With r²SCAN+rVV10, we obtain for In4As3S [I-42m] a volume of 29 Å3/atom.